When an oxygen-site vacancy next to hydrogen at an interstitial site in ZrSiO₄ [#141] (in the q = +1 charge state) is calculated with DFT-r2SCAN (remark: the H fills the vacancy), the Bader effective charge of an individual Si atom at a distance of 1.6 Å from the defect center is 3.08 e, the Bader effective charge of an individual Zr atom at a distance of 2.3 Å from the defect center is 2.70 e, the Bader effective charge of an individual O atom at a distance of 2.4 Å from the defect center is -1.50 e, the Bader effective charge of an individual Zr atom at a distance of 2.5 Å from the defect center is 2.73 e, the Bader effective charge of an individual O atom at a distance of 2.5 Å from the defect center is -1.49 e and the average Bader charge of 2 O atoms 2.7 Å from the defect center is -1.49 e.

We ran DFT-HSE06 on substitutional silicon (Si_Ga) near the interface in an amorphous Al₂O₃-on-InGaZnO₄ stack, both layers amorphous (within a-InGaZnO₄, 0.3 Å beyond interface 2, first shell of 5 O) (remark: one site in one model; a metastable level; involves a charge at which the stack's own anions bond to each other; not converged with the cell's size; an unsure charge correction; this method missed its lab check) and found that its trap energy E_T − E_V for the +3/+2 transition, with respect to the a-InGaZnO₄ valence band is 1.42 eV, its conduction band minimum of amorphous InGaZnO₄ minus the (+3/+2) charge transition level is 1.20 eV, its trap energy E_T − E_V for the +3/+2 transition, with respect to the a-Al₂O₃ valence band is 1.29 eV and its conduction band minimum of amorphous Al₂O₃ minus the (+3/+2) charge transition level is 4.14 eV.

We ran r2SCAN with HSE06 band edges on a vanadium substitutional on indium in InAlP₂ [#115] (remark: this method missed its lab check on levels) and found that its zero-phonon line for hole capture in charge state -1 is 1.79 eV, its reorganization energy for hole capture by the q = -1 defect is 0.13 eV and its FWHM at 300 K of the luminescence from hole capture by a centre of charge -1 is 0.20 eV.

We ran HSE06 on r2SCAN geometries on an In atom (bonded to 4 O; 3.26 Å from the defect) at an O vacancy holding two H (charge +2; as one H on metal and a hydroxyl; the missing O was bonded to 2 In and 2 Ga; nearest metals Ga at 1.8 Å, In at 2.4 Å, Ga at 2.4 Å, In at 2.4 Å and Ga at 3.4 Å) in amorphous indium gallium oxide with an atomic In:Ga ratio of 3:1 (remark: such values missed their lab check, which had only other elements; a learned potential made the glass) and found that its ¹¹⁵In quadrupole coupling C_Q (eQV_zz/h) is 164 MHz.

When a boron substitutional on silicon next to antisite carbon on the silicon sublattice in zincblende SiC (3C polytype, charge +1, Cs symmetry, local vibrational mode: the 5th highest of 6, mostly of atoms other than the defect's C and B, in a phonon gap) is calculated with DFT-r2SCAN (remark: the structure may be metastable in r2SCAN), the kinetic energy fraction of the mode localised on the largest contributor of the 3 C neighbours at 1.64 Å from the defect B is 0.38, the 2nd largest fractional contribution to the mode kinetic energy among the 3 C neighbours 1.64 Å away from the B of the defect is 0.12, the kinetic energy fraction of the mode localised on the 3rd largest contributor of the 3 C neighbours at 1.64 Å from the defect B is 0.12 and the kinetic energy distribution (KED) fraction for the B atom in the defect is 0.08.

When a free-standing 1.19 nm thick (111) film of Au [#225] (5 atomic planes, ordered array of 6.8 F adatoms per nm² on the upper surface, at 300 K, current flow in the [10-1] direction) is calculated with PBEsol on rescaled r2SCAN geometries (remark: not checked against measurements), the ballistic conductance per unit width for a Fermi level shift of -0.2 eV is 9.64 G₀/nm, the ballistic conductance per unit width for a Fermi level shift of -0.1 eV is 9.62 G₀/nm, the ballistic conductance per unit width for a Fermi level shift of +0.1 eV is 9.95 G₀/nm and the ballistic conductance per unit width for a Fermi level shift of +0.2 eV is 9.96 G₀/nm.

When TaF₅ adsorbate on TiN(111) capped with a saturated NH layer in place of the next N layer (adsorbed as the whole molecule, 1.08 per square nanometre) is calculated with r2SCAN+rVV10 (remark: an idealized termination), the shortest adsorbate–surface Ta–N distance is 2.19 Å, the shortest hydrogen bond donated by surface N-H groups, H···F distance is 1.85 Å and the maximum adsorption-induced Ta–F bond length change is 0.077 Å.

We ran RPBE ΔSCF on r2SCAN+rVV10 geometries on a C atom (in C2H6Al; bonded to 3 H and Al, and to W of the surface) of the adsorbed product of the step AlHMe2 → AlMe2* + H* on adsorbate-free W(110) (θ = 0.88 nm⁻²) (remark: its lab check passed, but had no case like this; the product may have lower forms) and found that its C 1s binding energy (referenced to the Fermi level, calibrated to one measured line) is 283.45 eV.

When the ligand transfer F* + Hhfac → hfac* + HF, which hands hfac to a top Ga atom (originally bonded to 3 N and 3 F) on GaN(0001) with 0.75 ML F (relative to top-layer Ga) (cell area 1.40 nm²) is calculated with r2SCAN+rVV10 (remark: not checked against measurements; the polar slab has an unscreened field), the E_rxn for the most stable form of the surface found, isolated reactants to isolated products is -1.41 eV.

We ran LAK on r2SCAN geometries on a Ga atom (bonded to 5 O; 3.58 Å from the defect) at an O vacancy with one H 2.5 Å away (charge -1; as H on metal; the missing O was bonded to 3 In; the metals nearest to the vacant site are In at 1.9 Å, In at 2.2 Å, In at 2.4 Å, In at 2.5 Å and Ga at 3.6 Å) in amorphous multicomponent oxide with In, Ga and Zn cations in a mole ratio of 5:1:6 (remark: such values missed their lab check; a learned potential made the glass; it may ionize in a larger cell; metals trap two of the electrons, and in HSE06 such forms are almost never as stable as charge +1; includes a lasting rearrangement of the glass) and found that its gallium-71 quadrupolar coupling C_Q is -25.5 MHz.

We ran DFT-r2SCAN on iron interstitial migration in Ti₂CN [#141] (alloy with ordered site occupancies) and found that its Bader charge on Fe in the most stable configuration is 0.49 e, its Fe magnetic moment in the lowest-energy configuration is 1.50 Bohr magnetons, its ΔV_rel (ground state) is 17.3 Å³, its shortest Fe–C interatomic distance in the most stable configuration is 1.91 Å, its shortest Fe–N interatomic distance in the most stable configuration is 1.91 Å and its shortest Fe–Ti interatomic distance in the most stable configuration is 2.17 Å.

When sodium at an interstitial site in bixbyite In₂O₃ [#206] (charge state +1, free-carrier scattering neglected) is calculated with PBEsol (partly with r2SCAN force constants) + T-matrix and Boltzmann transport (remark: the same calculation in r2SCAN missed its lab check on dopants that give free carriers; the defect's scattering is probably a little low), the threshold defect concentration (10% decrease in lattice thermal conductivity κ_lat, 300 K) is 1.2e+20 cm^-3.

We ran B2GP-PLYP-D3(BJ)//ωB97X-D3(BJ) on the gas-phase dissociative electron attachment e⁻ + SiCl3(hmds) → SiCl2(hmds) + Cl⁻ (hmds: bis(trimethylsilyl)amido) (remark: not checked against measurements) and found that its E_th (thermochemical, 0 K) is 1.09 eV.

We ran r2SCAN on HSE06 geometries on an yttrium substitutional on hafnium next to hydrogen at an interstitial site in HfZrO₄ [#7] (polar orthorhombic phase, Hf and Zr in alternate (001) planes, charge -1, spin 1/2, about C1 symmetry, nucleus: O with 1 Hf at 2.10 Å, 2 Zr at 2.13 to 2.20 Å and 1 Y at 2.38 Å, 2.2 Å from the atom with the most spin) (remark: this charge is never the stable one) and found that its ¹⁷O quadrupolar coupling constant C_Q is 1.67 MHz and its Voronoi spin population of the atom is 0.051 electrons.

We ran PBEsol on HSE06 geometries on a boron substitutional on magnesium next to a titanium substitutional on magnesium in periclase (MgO) (charge +2, spin 1/2, about C1 symmetry, nucleus: Ti with 6 O at 1.97 to 2.15 Å, part of the defect and with the most spin) (remark: transition-metal guests' couplings missed their lab check; the orbital term is left out, and may be large) and found that its dipolar hyperfine constant T for ⁴⁷Ti (A∥ = a_iso + 2T) is 16.0 MHz.

When a Cl atom (bonded to Ti, and to Hf of the surface) of intact adsorbed TiCl4 on clean (001) face of HfO₂ in the monoclinic phase (θ = 0.95 nm⁻²) is calculated with HSE06 ΔSCF on r2SCAN+rVV10 geometries (remark: not checked against measurements; the surface is metastable, as it has a lower form; at best metastable, as a reacted form is lower), the E_B(Cl 2p3/2) − E_B(Cl 2p3/2, Cl bonded to Ti in TiCl₄ gas) is -1.09 eV.

When the reaction TaH3Cp2* + H* → TaH2Cp2* + H2* on N-terminated ε-TaN(10-11) is calculated with harmonic transition-state theory on r2SCAN+rVV10//rev-vdW-DF2 (remark: the same calculation in rev-vdW-DF2 missed its lab check on barriers; an adsorbate's ring lies on the surface, and has nearly left its metal; the barrier may be far too high, as the path may not begin at the reactant's lowest pose; no saddle, and the path may rise further; a reactant or product has no intact minimum), the base-10 logarithm of the per-site forward rate constant in s⁻¹ at 200 °C and unit coverages is -19.5, the base-10 logarithm of the per-site forward rate constant in s⁻¹ at 300 °C and unit coverages is -13.5 and the base-10 logarithm of the per-site forward rate constant in s⁻¹ at 400 °C and unit coverages is -9.3.

When the band of the Si-H stretch of SiH bonded to three Si (one mode per cell) at the reacting site after the step GeH3CH3(g) → GeH2CH3* + H* (at the two atoms of one dimer (bare Si and bare Si)) on clean Si(001)-2×1 (2.4 nm² cell) is calculated with DFT-PBEsol (remark: the product may have lower forms), the harmonic frequency is 2087 cm^-1.

When (001)-oriented polar orthorhombic Hf₀.₅Zr₀.₅O₂ (space group Pca2_1) between short-circuited titanium-terminated TiN(111) electrodes (8 cation planes thick, ordered alloy, rock-salt TiN strained to fit the film, abrupt single-domain model, polarization counted from cubic fluorite, with Y in place of all the outermost cations and 1/2 O removed for each outermost cation at its top interface, polarized toward the top interface, at the interface that the polarization points away from) is calculated with r2SCAN+rVV10 (remark: not checked against measurements), the areal density of contacts between oxygen in the film and titanium in the electrode is 22.7 per nm², the shortest contact distance between film O and electrode Ti atoms is 2.07 Å, the average O(film)–Ti(electrode) contact distance is 2.16 Å, the areal density of contacts between zirconium in the film and titanium in the electrode is 13.9 per nm², the shortest contact distance between film Zr and electrode Ti atoms is 2.90 Å and the average Zr(film)–Ti(electrode) contact distance is 3.46 Å.

When the reaction Al(CH3CH(CH2)CH3)2* → Al(CH3CH(CH2)CH3)* + CH3CH(CH2)CH3* on Al-terminated D023-ZrAl3(110) is calculated with harmonic transition-state theory on r2SCAN+rVV10//rev-vdW-DF2 (remark: the same calculation in rev-vdW-DF2 missed its lab check on barriers; no saddle, as the path falls straight to the products), the log10 of the site-normalized backward rate constant in s⁻¹ at unit coverages, 300 °C is 12.1.

We ran r2SCAN on r2SCAN+rVV10 geometries on a C atom (bonded to 3 H and N; C-N 1.47 Å; one of 4 alike) of intact adsorbed Sn(NMe2)4 on adsorbate-free Al(111) (θ = 0.91 nm⁻²) (remark: partly dissociated, with a bond stretched by over 18%; at best metastable, as a reacted form is lower) and found that its ground-state partial charge on C from Bader analysis is 0.30 e, its Bader charge on core-ionised C, counting the hole's positive charge is -0.80 e and its core-hole-induced increase in the adsorbate's Bader electron count (overestimates CT) is 0.51.

We ran rev-vdW-DF2 on the reaction Ru(C2H5)Cp(CO)2* → RuCp(CO)2* + C2H5* on Ru(0001) precovered with 5.0 C2H5 per nm² (A = 1.59 nm²) (remark: this method missed its lab check on clean surfaces' barriers; the layer rearranges into a higher form than its reference, and a lower one may exist; the search may have missed a lower arrangement of the layer; any barrier to entering the layer is left out) and found that its E_a,app (from the gas-phase reactant) is -0.33 eV.

We ran r2SCAN with half a core hole on an O atom (of a hydroxyl; neighbours Ga at 1.87 Å (which has 4 O), Ga at 1.88 Å (4 O); H at 1.014 Å; 1.01 Å from the defect) at interstitial H (charge +1; as a hydroxyl; nearest metals Ga at 2.3 Å, Ga at 2.4 Å, Ga at 2.7 Å, Ga at 2.8 Å and In at 2.9 Å) in amorphous In-Ga oxide (In:Ga = 1:1) (1 eV broadening, energy scale calibrated to ZnO's measured peak) (remark: not checked against measurements; a learned potential made the glass) and found that its X-ray absorption cross-section σ at O K-edge peak 1 of 2 is 1.47 Mb and its peak absorption cross section at the oxygen K edge (2nd peak out of 2) is 1.39 Mb.

We ran r2SCAN+rVV10 on a surface Mo atom (bonded to 10 Mo, and to C and Co of the adsorbate; level with the adsorbate-free surface's top heavy atom) beside the adsorbed product of the step CCTBA → CO* + C11H10Co2O5* (CCTBA dissociates at its Co-C bond) on bare Mo(110) (coverage 0.89 per nm²) (remark: the product may have lower forms) and found that its d_min(Mo–Mo) is 2.62 Å, its largest bond length d(Mo–Mo) is 3.20 Å, its Mo–C bond length to the adsorbate is 2.07 Å and its Mo–Co bond length to the adsorbate is 2.73 Å.

When the reaction PH2* + H* → PH* + H2(g) (elimination from an adsorbed fragment; the group's H leaves with the other site's H) at the two atoms of one dimer (Ge-PH2 and Ge-H) on otherwise hydrogen-covered germanium (001)-(2×1) surface (surface supercell of 2.56 nm²) is calculated with HSE06-D3(BJ)//r2SCAN+rVV10 (remark: not checked against measurements), the ΔE_r at the best site identified, products at infinite separation is 1.16 eV.

We ran G0W0@ωB97X-D3(BJ)//ωB97X-D3(BJ) on gaseous TaF(NH2) (name: amidofluorotantalum) (remark: not checked against measurements; a ground state's spin is unsure) and found that its negative of the energy of occupied level 1 relative to vacuum, counted from the highest, degenerate levels grouped is 7.1 eV, its negative of the energy of occupied level 2 relative to vacuum, counted from the highest, degenerate levels grouped is 7.7 eV, its negative of the energy of occupied level 3 relative to vacuum, counted from the highest, degenerate levels grouped is 7.8 eV, its negative of the energy of occupied level 4 relative to vacuum, counted from the highest, degenerate levels grouped is 11.0 eV, its negative of the energy of occupied level 5 relative to vacuum, counted from the highest, degenerate levels grouped is 13.9 eV and its negative of the energy of occupied level 6 relative to vacuum, counted from the highest, degenerate levels grouped is 15.0 eV.

We ran DFT-r2SCAN on a beryllium substitutional on silicon in TiSi [#62] and found that its net Bader charge of beryllium is 0.34 e, its local magnetic moment on Be is 0 Bohr magnetons, its relaxation volume is -3.1 Å³, its shortest Be-Si interatomic distance is 2.24 Å and its shortest Be-Ti interatomic distance is 2.56 Å.

We ran DFT-r2SCAN on Ge on Y's site next to Si on Y's site in cubic Y2O3 [Ia-3] (charge 0, on the Y site with 6 O at 2.25 to 2.33 Å and the Y site with 6 O at 2.28 Å) and found that its Bader effective charge of an individual O atom at a distance of 3.3 Å from the defect center is -1.43 e, its Bader effective charge of an individual Y atom at a distance of 3.5 Å from the defect center is 2.22 e, its q_Bader(O) for one atom 3.6 Å from the defect center (lower of 2 distinct values at this distance) is -1.59 e, its Bader charge on a single O atom at 3.6 Å from the defect centre, the higher of 2 distinct values there is -1.42 e, its Bader effective charge of an individual O atom at a distance of 3.8 Å from the defect center is -1.42 e and its Bader effective charge of an individual O atom at a distance of 4.4 Å from the defect center is -1.42 e.

We ran DFT-r2SCAN on an O vacancy holding two H (charge +2) in amorphous indium zinc oxide with an atomic In:Zn ratio of 5:1 (remark: not checked against measurements; a learned potential made the glass; with the core hole its sign may differ; some sites include a lasting rearrangement of the glass) and found that its scatter (1σ) of the initial-state O 1s binding-energy shift among 7 sites, each averaged over the non-hydroxyl O within 4 Å of the defect, relative to the same atoms without it is 0.05 eV.

When a Cl atom (bonded to Ta; Cl-Ta 2.24 Å) of intact adsorbed TaCl5 on (0001) surface of β-Si₃N₄ with 6.0 F/nm² and 6.0 NH/nm² (θ = 0.67 nm⁻²) is calculated with r2SCAN ΔSCF on r2SCAN+rVV10 geometries (remark: not checked against measurements), the Cl 2p3/2 BE shift from the 5-atom average of Cl bonded to Ta in gas-phase TaCl₅ is -0.41 eV, the initial-state contribution to the Cl 2p3/2 core-level shift relative to Cl bonded to Ta in gaseous TaCl₅, a mean over 5 such atoms is 0.38 eV and the final-state (screening) contribution to the Cl 2p3/2 binding-energy shift relative to Cl bonded to Ta in gaseous TaCl₅, averaged over 5 such atoms is -0.79 eV.

We ran DFT-PBEsol on the band of the antisymmetric C-H stretch of CH3 bonded to Si (6 modes per cell) at the reacting site after the step SiMe3(NMe2) → SiMe3* + NMe2* on adsorbate-free Ag(111) (simulation cell of 1.2 nm²) (remark: not checked against measurements; the product may have lower forms) and found that its surface-normal component of the infrared intensity per cell is 14 km/mol.

When the reaction Cd* + 2 F* + 2 Hacac(g) → Cd vacancy + Cd(acac)2(g) + 2 HF(g) at a top Cd atom (originally bonded to 7 F) on CdF₂ surface with (111) orientation (cell area 1.50 nm²) is calculated with r2SCAN+rVV10 (remark: this method missed its lab check on which materials etch), the overall reaction energy, normalised to the number of atoms removed is 3.96 eV.